First-principles data

Within PBEsol on rescaled r2SCAN geometries, a free-standing 0.46 nm diameter [100] nanowire of Al3Ti [I4/mmm] (D022 structure, 4 atoms per repeat, as Al3Ti, 300 K, current along the wire) (remark: not checked against measurements; functionals differ widely on its moments; very sensitive to the Fermi level) is found to have a ballistic conductance (Fermi level shifted by -0.2 eV) of 3.93 G₀, a ballistic conductance (Fermi level shifted by +0.1 eV) of 1.96 G₀ and a ballistic conductance (Fermi level shifted by +0.2 eV) of 1.15 G₀. Within r2SCAN meta-GGA, a Ga atom (bonded to 4 O; to 5 O without the defect; 2.27 Å from the defect) at an O vacancy holding one H (charge +1; as H on metal; the missing O was bonded to 3 Ga; nearest metals Ga at 1.9 Å, Ga at 2.0 Å, Ga at 2.3 Å, Ga at 3.4 Å and Ga at 3.4 Å) in a-GaZnO (Ga:Zn = 5:1) (remark: not checked against measurements; a learned potential made the glass; without the cell's charged background, about 0.2 eV higher per unit of positive charge; with the core hole its sign may differ) is found to have an initial-state Ga 1s binding-energy shift (relative to its element's mean in the defect-free film) of 0.34 eV and an initial-state Ga 1s binding-energy shift (relative to the same atom without the defect) of 0.38 eV. Within r2SCAN+rVV10, a surface O atom (bonded to H and Zn, and to Si of the adsorbate; donating an H bond to O; 0.5 Å above the adsorbate-free surface's top heavy atom) beside intact adsorbed SiMe2(NMe2)2 on hydroxylated wurtzite ZnO(0001), with 5.6 bridging OH per nm² (coverage 0.92 per nm²) (remark: the slab has an unscreened polarization field; a bond of the surface opens) is found to have a bond length O-H of 0.98 Å, a bond length O-Zn of 2.02 Å, a bond length O-Si (to the adsorbate) of 1.85 Å and a hydrogen-bond length from H to its acceptor (donated to O) of 1.86 Å. C on O's site next to La on Hf's site in monoclinic HfO2 [P21/c] (charge -2, spin 1/2, on the O site with 4 Hf at a mean 2.20 Å, about C1 symmetry, nucleus: La with 6 O at 2.25 to 2.46 Å and 1 C at 2.37 Å, part of the defect, 2.37 Å from the atom with the most spin) was studied in DD-PBE0 on HSE06 geometries, where its net spin on the atom (in its Voronoi cell) equals 0.086 electrons. The reaction W(CO)6 → W(CO)5* + CO* (dissociative adsorption) on clean Pt(111) (slab model with a 1.07 nm² lateral cell) was studied in rev-vdW-DF2//r2SCAN+rVV10 (remark: r2SCAN+rVV10 missed its lab check on barriers; its electronic state is in doubt), where its activation barrier (from the adsorbed state) equals 0.10 eV, its transition-state energy (relative to the separated reactants) equals -2.00 eV and its reverse barrier equals 1.12 eV. SiH3CH3* ⟶ CH3* + SiH3* on Co/Si-terminated CoSi(100) with an Cl areal density of 8.5 atoms per nm² (slab area 1.17 × 10⁻¹⁴ cm² per cell) was studied in harmonic transition-state theory on rev-vdW-DF2 (remark: this method missed its lab check on clean surfaces' barriers; the saddle has no imaginary mode on a rigid slab; the layer rearranges into a higher form than its reference, and a lower one may exist), where its log10 of the reaction probability per collision from the gas (300 °C, if the layer doesn't block it) equals -27.2. Within DD-r2SCAN, Ba on Zr's site in monoclinic ZrO2 [P21/c] (net spin 0 μB at charge 0 and 1 μB at charge -1) (remark: one charge is never the lowest (negative U); from an extrapolated curve; such values missed their lab check) is found to have a relaxation energy (charge 0, from the geometry of charge -1) of 2.67 eV and a Huang Rhys factor (charge 0, from the geometry of charge -1) of 46. Within LAK on r2SCAN geometries, an O atom (bonded to 1 In and 2 Ga; 2.81 Å from the defect) at interstitial H (charge +1; as a hydroxyl; nearest metals Ga at 2.4 Å, In at 2.5 Å, Zn at 2.6 Å, Zn at 2.7 Å and In at 3.2 Å) in amorphous In-Ga-Zn-O (In:Ga:Zn = 2:1:3) (remark: such values missed their lab check; a learned potential made the glass; includes a lasting rearrangement of the glass) is found to have a quadrupole coupling C_Q of ¹⁷O of 4.61 MHz.